DFT results

DFT (r2SCAN) predicts that a helium interstitial in Al9Ni9Ca (R3m) (remark: in a cell of 57 atoms) has a binding energy Eb of one inserted He atom of -0.78 eV and a partial atomic volume of a single added He atom of 3.8 Å3.
DFT (r2SCAN) predicts that a helium interstitial in WAlNa2O5F (Imma) (remark: in a cell of 20 atoms) has a binding energy Eb of one inserted He atom of 0.03 eV and a partial atomic volume of a single added He atom of 5.5 Å3.
DFT (r2SCAN) gives interstitial He in SrTi2Ta4N10 (Cm) (remark: in a cell of 34 atoms) a binding energy Eb of one inserted He atom of -0.50 eV and a partial atomic volume of a single added He atom of 0.6 Å3.
DFT (r2SCAN) predicts that interstitial He in Ca3CrN3 (Cmcm) (remark: in a cell of 14 atoms) has a binding energy Eb of one inserted He atom of -1.08 eV and a partial atomic volume of a single added He atom of 4.8 Å3.
DFT (r2SCAN) gives a helium interstitial in V2TiO7 (Pa-3) a binding energy Eb of one inserted He atom of -0.15 eV, a partial atomic volume of a single added He atom of -12.6 Å3 and a difference in total cell magnetic moment (with minus without one interstitial He atom) of 0.00 μ_B.
DFT (r2SCAN) gives interstitial He in Rh3GaAs (P4/nmm) (remark: in a cell of 20 atoms) a binding energy Eb of one inserted He atom of -1.63 eV and a partial atomic volume of a single added He atom of 3.4 Å3.
DFT (r2SCAN) gives a helium interstitial in Zr2YN (P-3m1) a binding energy Eb of one inserted He atom of -1.47 eV, a partial atomic volume of a single added He atom of 2.2 Å3 and a difference in total cell magnetic moment (with minus without one interstitial He atom) of 0.73 μ_B.
DFT (r2SCAN) predicts that interstitial He in Na2LaNiAl21O35 (P-1) has a binding energy Eb of one inserted He atom of -0.27 eV, a partial atomic volume of a single added He atom of 1.3 Å3 and a difference in total cell magnetic moment (with minus without one interstitial He atom) of 0.00 μ_B.